DFT results

Nb₄VO₁₂ in P1; r2SCAN+DMFT at 600 K, paramagnetic; largest instantaneous local moment along one axis by DMFT: 1.54 μB; paramagnet's largest lasting local moment along one axis by DMFT: 0.98 μB
Ag₂MnF₆ in P3̄; PBEsol+DMFT at 600 K, paramagnetic; largest instantaneous local moment along one axis by DMFT: 3.10 μB; paramagnet's largest lasting local moment along one axis by DMFT: 2.98 μB; gap of the paramagnet by DMFT: 2.16 eV
Ni₂SiO₄ spinel; r2SCAN+DMFT at 600 K, paramagnetic; largest instantaneous local moment along one axis by DMFT: 1.91 μB; paramagnet's largest lasting local moment along one axis by DMFT: 1.88 μB; gap of the paramagnet by DMFT: 6.3 eV
CdVO3 in Pnma; PBEsol+DMFT at 600 K, paramagnetic; largest instantaneous local moment along one axis by DMFT: 1.58 μB; paramagnet's largest lasting local moment along one axis by DMFT: 1.00 μB; gap of the paramagnet by DMFT: 0.8 eV
β-NaMnO₂; PBEsol+DMFT at 600 K, paramagnetic; largest instantaneous local moment along one axis by DMFT: 3.98 μB; paramagnet's largest lasting local moment along one axis by DMFT: 3.90 μB; gap of the paramagnet by DMFT: 2.16 eV
KCuPO₄·H₂O in P2₁/c; PBEsol+DMFT at 600 K, paramagnetic; largest instantaneous local moment along one axis by DMFT: 0.94 μB; lasting local moment by DMFT: 0.86 μB
MnNb2O6 in Pbcn; r2SCAN+DMFT at 600 K, paramagnetic; largest instantaneous local moment along one axis by DMFT: 4.79 μB; paramagnet's largest lasting local moment along one axis by DMFT: 4.76 μB; gap of the paramagnet by DMFT: 2.23 eV
YMn₂O₅ in Pbam; PBEsol+DMFT at 600 K, paramagnetic; largest instantaneous local moment along one axis by DMFT: 3.96 μB; paramagnet's largest lasting local moment along one axis by DMFT: 3.87 μB; gap of the paramagnet by DMFT: 2.0 eV; vs lab value: optical gap 1.21 eV
Gd₂Ni₂O₅ in P4/mmm; r2SCAN+DMFT at 600 K, paramagnetic; largest instantaneous local moment along one axis by DMFT: 1.82 μB; paramagnet's largest lasting local moment along one axis by DMFT: 1.73 μB
Ga₂VO₄ in Imma; PBEsol+DMFT at 600 K, paramagnetic; largest instantaneous local moment along one axis by DMFT: 2.99 μB; paramagnet's largest lasting local moment along one axis by DMFT: 2.90 μB; gap of the paramagnet by DMFT: 0.41 eV
CaCo₂O₄ in I4₁/a; PBEsol+DMFT at 600 K, paramagnetic; largest instantaneous local moment along one axis by DMFT: 2.22 μB; paramagnet's largest lasting local moment along one axis by DMFT: 2.03 μB; gap of the paramagnet by DMFT: 0.91 eV
NiVO₄ in C2/m; r2SCAN+DMFT at 600 K, paramagnetic; largest instantaneous local moment along one axis by DMFT: 1.44 μB; paramagnet's largest lasting local moment along one axis by DMFT: 0.90 μB; gap of the paramagnet by DMFT: 0.0 eV
Fe₂O(SO₄)₂ in C2/m; PBEsol+DMFT at 600 K, paramagnetic; largest instantaneous local moment along one axis by DMFT: 4.74 μB; paramagnet's largest lasting local moment along one axis by DMFT: 4.72 μB; gap of the paramagnet by DMFT: 4.32 eV
SrV3O7 in Pmmn; r2SCAN+DMFT at 600 K, paramagnetic; largest instantaneous local moment along one axis by DMFT: 1.58 μB; paramagnet's largest lasting local moment along one axis by DMFT: 1.00 μB; gap of the paramagnet by DMFT: 1.42 eV
double perovskite Sr₂CuTeO₆; r2SCAN+DMFT at 600 K, paramagnetic; largest instantaneous local moment along one axis by DMFT: 0.94 μB; paramagnet's largest lasting local moment along one axis by DMFT: 0.86 μB
Ni2GeO4 in Fd-3m; r2SCAN+DMFT at 600 K, paramagnetic; largest instantaneous local moment along one axis by DMFT: 1.91 μB; paramagnet's largest lasting local moment along one axis by DMFT: 1.88 μB; gap of the paramagnet by DMFT: 4.4 eV
YTi₂O₅ in Pmn2₁; r2SCAN+DMFT at 600 K, paramagnetic; largest instantaneous local moment along one axis by DMFT: 1.38 μB; paramagnet's largest lasting local moment along one axis by DMFT: 0.97 μB; gap of the paramagnet by DMFT: 1.6 eV
BiNi₂ScO₆ in R3; r2SCAN+DMFT at 600 K, paramagnetic; largest instantaneous local moment along one axis by DMFT: 1.89 μB; paramagnet's largest lasting local moment along one axis by DMFT: 1.85 μB; paramagnet's gap by DMFT: 1.2 eV
ZnNi₉O₁₀ in P1̄; PBEsol+DMFT at 600 K, paramagnetic; largest instantaneous local moment along one axis by DMFT: 1.91 μB; paramagnet's largest lasting local moment along one axis by DMFT: 1.89 μB; gap of the paramagnet by DMFT: 3.98 eV
NaCrF₄ in P2₁/c; PBEsol+DMFT at 600 K, paramagnetic; largest instantaneous local moment along one axis by DMFT: 3.02 μB; paramagnet's largest lasting local moment along one axis by DMFT: 2.94 μB; gap of the paramagnet by DMFT: 2.8 eV
Ba₃Fe₂O₆ in I4/mmm; PBEsol+DMFT at 600 K, paramagnetic; largest instantaneous local moment along one axis by DMFT: 4.69 μB; paramagnet's largest lasting local moment along one axis by DMFT: 4.66 μB; gap of the paramagnet by DMFT: 2.04 eV
trirutile Ta₂VO₆; r2SCAN+DMFT at 600 K, paramagnetic; largest instantaneous local moment along one axis by DMFT: 2.99 μB; paramagnet's largest lasting local moment along one axis by DMFT: 2.90 μB; gap of the paramagnet by DMFT: 2.4 eV
Na₅Ni₉O₁₆ in P2/m; r2SCAN+DMFT at 600 K, paramagnetic; largest instantaneous local moment along one axis by DMFT: 1.91 μB; paramagnet's largest lasting local moment along one axis by DMFT: 1.87 μB
Mg2CoCr3S8 in R-3m; r2SCAN+DMFT at 600 K, paramagnetic; largest instantaneous local moment along one axis by DMFT: 3.28 μB; paramagnet's largest lasting local moment along one axis by DMFT: 3.08 μB